Calculated properties

Task: estimate the rVV10 result for CdGe2Br6 (No. 164) (remark: without LO-TO splitting).
Answer: highest phonon wavenumber at q = 0 (without LO–TO splitting) 204 1/cm

Task: estimate the GFN1-xTB (tight binding) result for SiGe (P3m1).
Answer: cell volume per atom 23.2 Å3/atom

Q: What does GW (G0W0 from PBEsol) give for LiSrAlF6 (P312) (on the lattice of LiCaAlF6)?
A: The calculated E_g (direct) is 12.11 eV.
Measurements on unstrained LiSrAlF6 (P-31c) find an optical gap of 10.4 eV (optical absorption edge).

Task: estimate the GGA-PBE result for PtCo2Al6 (No. 123) (at a pressure of 4 GPa).
Answer: a-axis length 4.147 Å, c lattice constant 8.078 Å, mass per unit volume 5.676 g cm⁻³, nearest-neighbor distance averaged over all atoms 2.451 Å, smallest first-neighbour distance of aluminum 2.439 Å and longest Al bond length in the first coordination shell 2.932 Å

Q: What does GGA-PBE give for Na2TaNbO6 (No. 148)?
A: The calculated electronic band gap is 2.27 eV.

Task: estimate the GGA-PBE result for Nb2S5 (No. 139).
Answer: mean density of states in a window of roughly ±0.2 eV centred on E_F 0.434 states/eV per atom

Q: What does GGA-PBEsol give for MgGeO3 (magnesium metagermanate) (No. 155) (-2.4% equibiaxial strain in (0001)) (remark: doubtful)?
A: The hole eff. mass (directional harmonic avg.) is 2.721 mₑ and the energy relative to the unstrained structure is 14.98 meV per atom.

Task: estimate the PBE+U result for a 2D form of WSO6 (remark: doubtful).
Answer: mean density of states in a window of roughly ±0.2 eV centred on E_F 0.128 states/eV per atom

Task: estimate the GGA-PBE result for ScFeSi (No. 62).
Answer: a-axis length 6.544 Å, lattice parameter b 4.054 Å and c lattice constant 6.650 Å

Q: What does PBE0 give for CaTiO3 (calcium titanium oxide) (No. 99)?
A: The calculated E_g (direct) is 5.142 eV.
Experiment gives CaTiO3 (orthorhombic perovskite, Pnma) a smallest direct gap of 3.5 eV (Gamma-Gamma, approximate).

Q: What does GGA-PBE give for B2 nickel monoaluminide (No. 221) (remark: without LO-TO splitting)?
A: The highest phonon wavenumber at q = 0 (without LO–TO splitting) is 291 1/cm.

Q: What does GGA-PBE give for SrPbTi2O6 (No. 25) (uniaxial strain ∥ [010]: +3.6%) (remark: doubtful)?
A: The cell volume per atom is 12.9 Å3/atom.

Q: What does GGA-PBEsol give for tetragonal perovskite lead titanium oxide (-2.4% equibiaxial strain in (001))?
A: The a-axis length is 3.782 Å, the c lattice constant is 4.555 Å, the mass per unit volume is 7.724 g cm⁻³, the nearest-neighbor distance averaged over all atoms is 1.978 Å, the smallest first-neighbour distance of lead is 2.474 Å and the longest Pb bond length in the first coordination shell is 2.769 Å.
Experimentally, unstrained PbTiO3 (P4mm) has a density of 7.78 g/cm³ (ceramic). Experimentally, unstrained PbTiO3 (tetragonal perovskite, P4mm) has a = 3.902, c = 4.143 Å.

Q: What does GGA-PBEsol give for Co3Ni4Ge4 (No. 156)?
A: The a-axis length is 3.920 Å, the c lattice constant is 9.815 Å, the mass per unit volume is 8.926 g cm⁻³, the nearest-neighbor distance averaged over all atoms is 2.337 Å, the smallest first-neighbour distance of cobalt is 2.263 Å and the longest Co bond length in the first coordination shell is 2.602 Å.

Q: What does GGA-PBEsol give for edgarbaileyite (Hg6Si2O7) (uniaxial strain ∥ [010]: +0.5%)?
A: The hole eff. mass (directional harmonic avg.) is 0.731 mₑ.

Q: What does PBEsol0 give for Ba3In2O3Se3 (No. 44) (lattice fixed to that of Ba3In2O3S3)?
A: The calculated E_g (direct) is 1.974 eV.

Q: What does PET-MAD-S 1.6 (machine-learned potential) give for Hg4ZnS5 (No. 119)?
A: The cell volume per atom is 24.7 Å3/atom.

Task: estimate the MACE-MPA-0 (machine-learned potential) result for SnGeTe2 (No. 166).
Answer: cell volume per atom 29.8 Å3/atom

Task: estimate the GGA-PBEsol result for MgZn7Se8 (No. 6).
Answer: E_f -0.72 eV atom⁻¹

Task: estimate the WC result for ScInGa2O6 (P-3m1).
Answer: hole eff. mass (directional harmonic avg.) 2.107 mₑ

Task: estimate the LDA result for a 2D form of PdNb2S6.
Answer: workfunction 5.90 eV

Q: What does GGA-PBEsol give for Li2FeNi3O8 (No. 166) (uniaxial strain ∥ [0001]: -1.5%) (remark: doubtful)?
A: The average lateral strain is 0.419 %.

Q: What does BLYP+D3 give for CdZnSeTe (No. 25) (-2.4% equibiaxial strain in (100))?
A: The calculated E_g (direct) is 0.725 eV.

Q: What does LDA give for Ti2S3Se (P3m1) (-0.75% biaxial strain in the (0001) plane)?
A: The mean density of states in a window of roughly ±0.2 eV centred on E_F is 0.231 states/eV per atom.